r²SCAN run on zirconium titanium hafnium oxide Zr2TiHfO8 (space group Imm2) finished: volume per atom = 12.1 Å³ per atom
r²SCAN run on rhombohedral Sb (space group R-3m), -0.5% biaxial strain in the (11-20) plane finished: lowest Γ-point phonon frequency excluding acoustic modes (imaginary reported as negative) = 111.0 cm^-1
PET-MAD-S 1.6 (machine-learned potential) run on Pb2ClF5 (space group I4mm) finished: volume per atom = 24.7 Å³ per atom
HSE06 run on Ag2Pt5Cu intermetallic (space group I4/mmm) (remark: doubtful: it includes the strain energy of another functional's geometry) finished: E_f = -0.05 eV atom⁻¹
LDA run on H4SnP2F2 (space group C2/m), -1% isotropic strain within the (001) plane finished: strain energy = 0.752 meV/atom, average in-plane normal stress (+ tensile, − compressive) = -0.821 GPa
LDA run on tin germanide SnGe5 (space group Imm2), +4.5% (010) biaxial strain, out-of-plane dimension fixed (remark: without LO-TO splitting) finished: highest-frequency Γ mode without LO–TO splitting = 256 cm^-1
HSE06+D3(BJ) run on gallium selenide Ga2Se5 (space group C2/m) finished: B0 = 28 GPa
HSE06 run on barium yttrium gold telluride BaYAuTe3 (space group Cmcm) finished: calculated minimum vertical band gap = 1.516 eV